First-principles data

With HISS, we obtain for C15 LuRh2 [Fd-3m] a D(E) averaged from about 0.4 eV below to about 0.4 eV above E_F of 0.504 states/eV per atom.

Calculations on Ge-site Zn (ZnGe) in hexagonal dinickel germanide (Ni2Ge) [P63/mmc] (1 in 12) with HSEsol yield a D(E) averaged from about 0.4 eV below to about 0.4 eV above E_F of 0.378 states/eV per atom.

With HSE06 hybrid DFT, we obtain for cubic Nb3Se [Pm-3n] a D(E) averaged from about 0.4 eV below to about 0.4 eV above E_F of 0.452 states/eV per atom.

With r2SCAN meta-GGA, we obtain for triclinic Y3RhGe3 [P-1] a D(E) averaged from about 0.4 eV below to about 0.4 eV above E_F of 0.509 states/eV per atom.

Calculations on O substituting for C (next to 6 Hf) in Hf4Zr3C2N5 [I4mm] (10% O) with r2SCAN+D3(BJ)-ATM yield a D(E) averaged from about 0.4 eV below to about 0.4 eV above E_F of 0.273 states/eV per atom.

With r2SCAN meta-GGA, we obtain for Ba5As2P [Ama2] a D(E) averaged from about 0.4 eV below to about 0.4 eV above E_F of 0.341 states/eV per atom.

Calculations on monoclinic SrV3O8 [C2/m] with DFT (PBEsol) yield a D(E) averaged from about 0.4 eV below to about 0.4 eV above E_F of 0.312 states/eV per atom, a spin polarisation of the electronic states near the Fermi level of 80.61 % and a max. atomic spin moment m_s of 0.699 μ_B.

Calculations on a neutral O vacancy (6-fold site) in Sr2NiTaO6 [I4/m] (40-atom cell) with HSE06 hybrid DFT yield a D(E) averaged from about 0.4 eV below to about 0.4 eV above E_F of 0.080 states/eV per atom, a spin polarisation of the electronic states near the Fermi level of 99.90 %, a cell spin magnetic moment of 6 μ_B and a max. atomic spin moment m_s of 1.577 μ_B.

With HSE06 hybrid DFT, we obtain for Sn5Ge7 [Cm] a D(E) averaged from about 0.4 eV below to about 0.4 eV above E_F of 0.034 states/eV per atom.

With optB88-vdW, we obtain for hexagonal WAl5 [P6322] a D(E) averaged from about 0.4 eV below to about 0.4 eV above E_F of 0.197 states/eV per atom.

Calculations on a neutral Rh vacancy (VRh) (4-fold site) in hexagonal MgRh6Si4 [P-6m2] (33-atom cell) with optB86b-vdW yield a D(E) averaged from about 0.4 eV below to about 0.4 eV above E_F of 0.364 states/eV per atom.

Calculations on neutral antisite Cu on the Ag sublattice (CuAg) in rhombohedral Sc4AgCu2Al [R-3m] (32-atom cell) with HSE06 hybrid DFT yield a D(E) averaged from about 0.4 eV below to about 0.4 eV above E_F of 0.564 states/eV per atom.

With HSE06 hybrid DFT, we obtain for monoclinic TiV3ZnAlC2 [Cm] a D(E) averaged from about 0.4 eV below to about 0.4 eV above E_F of 0.345 states/eV per atom.

Calculations on P substituting for O (site 1 of 5) in Sr4Ti4O11 [Pmm2] (1 in 22) with SCAN+rVV10 yield a D(E) averaged from about 0.4 eV below to about 0.4 eV above E_F of 0.275 states/eV per atom, a spin polarisation of the electronic states near the Fermi level of 51.80 %, a cell spin magnetic moment of 2.98 μ_B and a max. atomic spin moment m_s of 0.633 μ_B.

Calculations on Ga substituting for Si in BaZnSi [P63/mmc] (12.5% Ga) with HISS yield a D(E) averaged from about 0.4 eV below to about 0.4 eV above E_F of 0.249 states/eV per atom.

With LAK, we obtain for Hf-site Ca (CaHf) (14-fold site) in orthorhombic Hf3AlN [Cmcm] (8.33% Ca) a D(E) averaged from about 0.4 eV below to about 0.4 eV above E_F of 0.438 states/eV per atom.

Calculations on monoclinic Sn6TeS8 [Cm] with rev-vdW-DF2 yield a D(E) averaged from about 0.4 eV below to about 0.4 eV above E_F of 0.386 states/eV per atom and an excess enthalpy over a mechanical mixture of R-3m Sn2Te3 and R-3m Sn2S3 of 1.386 meV per atom.

With BEEF-vdW, we obtain for cubic V4Mn7NiGa4 [P-43m] (remark: doubtful) a D(E) averaged from about 0.4 eV below to about 0.4 eV above E_F of 0.917 states/eV per atom, a spin polarisation of the electronic states near the Fermi level of -18.38 % and a max. atomic spin moment m_s of 2.058 μ_B.

With r2SCAN meta-GGA, we obtain for neutral antisite Cu on the Ga sublattice (CuGa) in orthorhombic ZrCuGa [Imm2] (24-atom cell) a D(E) averaged from about 0.4 eV below to about 0.4 eV above E_F of 0.669 states/eV per atom.

Calculations on a neutral Se vacancy (VSe) in rhombohedral YScAsSe [R3m] (52-atom cell) with optB86b-vdW yield a D(E) averaged from about 0.4 eV below to about 0.4 eV above E_F of 0.506 states/eV per atom.

With WC, we obtain for the neutral H interstitial (H_i) in orthorhombic Pt2B [Fddd] (24-atom cell) a D(E) averaged from about 0.4 eV below to about 0.4 eV above E_F of 0.272 states/eV per atom.

Calculations on tetragonal BaCaNi2Si2 [P4mm] with TM yield a D(E) averaged from about 0.4 eV below to about 0.4 eV above E_F of 0.715 states/eV per atom.

With HISS, we obtain for tetragonal RhIn2 [I4/mcm] a D(E) averaged from about 0.4 eV below to about 0.4 eV above E_F of 0.355 states/eV per atom.

Calculations on N-site S (SN) in monoclinic InAl2NAs2 [Cm] (1 in 6) with HSE06 hybrid DFT yield a D(E) averaged from about 0.4 eV below to about 0.4 eV above E_F of 0.083 states/eV per atom.

Calculations on a neutral H interstitial in Sr2FeTaO6 [Fm-3m] (30-atom cell) with DFT (PBEsol) (remark: not the ground state; doubtful: the moment doesn't fit the electron count, so bands are partly filled on this k-mesh) yield a D(E) averaged from about 0.4 eV below to about 0.4 eV above E_F of 0.201 states/eV per atom, a spin polarisation of the electronic states near the Fermi level of -24.26 %, a cell spin magnetic moment of 13.84 μ_B and a max. atomic spin moment m_s of 3.840 μ_B.

Calculations on the neutral H interstitial (H_i) in rhombohedral Ta4VCrC4 [R-3m] (40-atom cell) with DFT (PBEsol) yield a D(E) averaged from about 0.4 eV below to about 0.4 eV above E_F of 0.513 states/eV per atom, a spin polarisation of the electronic states near the Fermi level of 29.46 %, a cell spin magnetic moment of 5.89 μ_B and a max. atomic spin moment m_s of 1.394 μ_B.

Calculations on Fe substituting for Rh in Y2IrRh [P4/mmm] (1 in 8) with HSE06 hybrid DFT yield a D(E) averaged from about 0.4 eV below to about 0.4 eV above E_F of 0.306 states/eV per atom, a spin polarisation of the electronic states near the Fermi level of 15.80 %, a cell spin magnetic moment of 4.121 μ_B and a max. atomic spin moment m_s of 3.376 μ_B.

With DFT (PBEsol), we obtain for Mo substituting for Si in Hf3Si2 [P4/mbm] (1 in 12) a D(E) averaged from about 0.4 eV below to about 0.4 eV above E_F of 0.670 states/eV per atom.

Calculations on O-site C (CO) in cubic Zr4O [Pm-3m] (1 in 7) with r2SCAN meta-GGA yield a D(E) averaged from about 0.4 eV below to about 0.4 eV above E_F of 0.755 states/eV per atom.

Calculations on a neutral Te vacancy (VTe) (site 2 of 3) in monoclinic Pt3PdTe8 [C2/m] (36-atom cell) with HISS yield a D(E) averaged from about 0.4 eV below to about 0.4 eV above E_F of 0.302 states/eV per atom.

Calculations on P substituting for Ge (next to 4 Si) in Sn2Si5C4Ge3 [Cm] (11.1% P) with r2SCAN meta-GGA yield a D(E) averaged from about 0.4 eV below to about 0.4 eV above E_F of 0.150 states/eV per atom.

Calculations on Mo-site W (WMo) in cubic Mo3Zn [Pm-3n] (1 in 24) with DFT (PBEsol) yield a D(E) averaged from about 0.4 eV below to about 0.4 eV above E_F of 0.699 states/eV per atom.